Computed values

ωB97M-V/SMD//B3LYP-D4 with no outer waters predicts that aqueous [Co(NO3)2(H2O)4]⁺ (octahedral, singlet, ligand bound by 2 O; ligand, in any protonation state: nitrate) has a WBO_min(Co–O_ligand) of 0.38, a maximal Wiberg bond index from Co to a ligand O atom of 0.40, a lowest Wiberg index between cobalt and an aqua ligand of 0.33 and a max. WBI(Co–OH2) of 0.38.